Computed values

CH3CH(CH3)NCH(ads) on CoSi2(111) with Si termination; rev-vdW-DF2; shortest bond from adsorbate C to surface Co: 1.91 Å; shortest bond from adsorbate N to surface Si: 1.83 Å; longest C-N bond length within the adsorbate: 1.48 Å; longest C-C bond length within the adsorbate: 1.53 Å
CH3N(CH)CHCHNCH3 adsorbed on the Co/Si termination of CoSi(100); rev-vdW-DF2; shortest bond from adsorbate C to surface Co: 1.84 Å; shortest bond from adsorbate C to surface Si: 1.97 Å; shortest bond from adsorbate N to surface Co: 1.95 Å; longest C-N bond length within the adsorbate: 1.47 Å; C-C bond length within the adsorbate: 1.49 Å
hexafluoroacetylacetone (enol) adsorbed on bare Co(0001), coverage 0.68 per nm², intact; rev-vdW-DF2; shortest bond from adsorbate C to surface Co: 1.96 Å
CH2NCH2 adsorbed on the Al/Co termination of CoAl(110); rev-vdW-DF2; shortest bond from adsorbate C to surface Co: 1.99 Å; shortest bond from adsorbate N to surface Al: 1.97 Å; shortest bond from adsorbate N to surface Co: 2.09 Å; longest C-H bond length within the adsorbate: 1.10 Å; longest C-N bond length within the adsorbate: 1.44 Å